Crystal, Symmetry, System, Theory, Remark, Result
diamond-cubic Ge, Fd-3m, "Ga on Ge's site next to a vacancy of Ge, at the measured lattice, charge -3, atom: Ge with 4 Ge at 2.49 to 3.20 Å, 2.0 Å from the defect", PBEsol ΔSCF on r²SCAN geometries, such values missed their lab check; one k-point can split like atoms by about 0.3 eV, core-level Ge 2p binding-energy shift (relative to the perfect crystal) -1.08 eV
Si0.5Ge0.5 biaxially strained to match the underlying Si(001) substrate, -, Ge atom (bonded to 2 Si at 2.39 to 2.62 Å and 2 Ge at 2.45 to 2.51 Å; 3.5 Å from the defect's centre; 2.4 Å into the Si0.5Ge0.5 from the interface) at a Ge vacancy (charge -2; 4.9 Å into the Si0.5Ge0.5 from the interface) in a stack, PBEsol ΔSCF on HSE06 geometries, atoms' shifts narrowly missed their lab check; one small model of the interface, core-level Ge 2p binding-energy shift (relative to the mean line inside the Si0.5Ge0.5 without the defect) -0.71 eV; initial-state part of the Ge 2p shift (relative to the mean line inside the Si0.5Ge0.5 without the defect) -0.59 eV; final-state (screening) part of the Ge 2p shift (relative to the mean line inside the Si0.5Ge0.5 without the defect) -0.12 eV
GeO2 on Ge(001), -, Ge atom (bonded to 4 Ge at 2.43 to 2.46 Å; 2.8 Å from the defect's centre; 8.0 Å into the Ge from the interface) at interstitial H (charge -1; 7.8 Å into the Ge from the interface) in a stack, r²SCAN ΔSCF on HSE06 geometries, atoms' shifts narrowly missed their lab check; one small model of the interface, core-level Ge 2p binding-energy shift (relative to the same atom without the defect) -0.38 eV